[SnCl3(H2O)3]⁺(aq), distorted octahedral, S = 0 / B3LYP-D4/C-PCM with no outer waters / bond length from Sn to Cl 2.381 Å / bond length from Sn to water 2.206 Å
the gas-phase reaction Al(CH3CH(CH3)O)(CH3)2 + Si(O)(OSiH3)3 → Al(CH3CH(CH3)O)(CH2)(CH3) + Si(OH)(OSiH3)3, second reactant: a molecular model of a non-bridging oxygen, which is an Si-O radical; surface modeled: silica / r2SCAN-D4//ωB97X-D3(BJ) (remark: not checked against measurements; the pair has a much lower bound form, so the molecule may stay on the site instead) / reaction enthalpy at 298 K -93.4 kJ/mol
a-Al2O3 with a surface OH coverage of 7.2 per nm², reaction O-H* + Mo(PhEt)2 → O-Mo(PhEt)(PhEt·H)* (Mo(PhEt)2 = bis(ethylbenzene)molybdenum) at a full inhibitor layer of aniline (bound by aniline + OH* → C6H6N* + H2O; 4.5 per nm²), less one molecule per cell,, lateral cell area: 1.11 nm² / r2SCAN+rVV10 (remark: not checked against measurements; from a constrained structure, not a true saddle; one patch of a glass that a learned potential made; the slab has a lower form) / transition-state energy (relative to the separated reactants) 6.06 eV / activation barrier (from the adsorbed state) 6.94 eV / shift of the transition-state energy by the inhibitor (inhibited less uninhibited surface, each at its best site) 5.79 eV
ZnInGaO4 (IGZO) (space group #160), Ca at the Zn position (Ca_Zn), ordered supercell, charge state 0, 1E+20 defects/cc, isotropic average / PBEsol (partly with r2SCAN force constants) + T-matrix and Boltzmann transport (remark: the same calculation in r2SCAN missed its lab check; the real, disordered material conducts heat much less well) / lattice thermal conductivity at 300 K (with only the defect's mass change) 22.7 W/(m K) / lattice thermal conductivity at 300 K (with only the defect's force-constant change) 20.6 W/(m K)
bare Mo(110) slab, O atom (bonded to C, and to 2 Mo of the surface; one of 2 alike) of intact adsorbed tricarbonyl(2,3-dimethylbutadiene)ruthenium, at a coverage of 0.89/nm² / RPBE ΔSCF on r2SCAN+rVV10 geometries (remark: not checked against measurements; at best metastable, as a reacted form is lower) / core-level O 1s binding-energy shift (relative to O bonded to C in gaseous Ru(dmbd)(CO)3, after adding the adsorbate-free surface's work function) -3.16 eV
gas-phase electron-impact dissociative ionization CrO2Cl(NH2) + e⁻ → NH2⁺ + CrO2Cl + 2e⁻ / CCSD(T)//ωB97X-D3(BJ) (remark: not checked against measurements; some of this molecule's thresholds have a large triples correction; spin-contaminated) / thermochemical threshold energy at 0 K 14.57 eV
lone Cu adatom on an Ta-doped Cu(111) surface (1/4 of top-layer sites substituted) / transition-state theory on RPBE with r2SCAN+rVV10's prefactor (remark: not checked against measurements; the added element's arrangement is assumed; the prefactor is assumed, and may be tenfold off) / rate per path of exchange with a surface atom (25 °C) 5.6e+06 s⁻¹ / rate per path of exchange with a surface atom (100 °C) 8e+07 s⁻¹ / rate per path of exchange with a surface atom (250 °C) 1.7e+09 s⁻¹ / rate per path of exchange with a surface atom (400 °C) 8.9e+09 s⁻¹
amorphous In-Ga-Zn oxide (In:Ga:Zn = 4:2:3), O atom (bonded to 1 Ga and 2 Zn; to 1 In, 1 Ga and 1 Zn without the defect; 2.73 Å from the defect) at an O vacancy (charge +2; the missing O was bonded to 2 In, 1 Ga and 1 Zn; nearest metals Zn at 2.0 Å, In at 2.2 Å, Ga at 2.3 Å, In at 2.6 Å and Zn at 3.1 Å) / LAK on r2SCAN geometries (remark: such values missed their lab check; a learned potential made the glass) / quadrupole coupling C_Q of ¹⁷O 4.33 MHz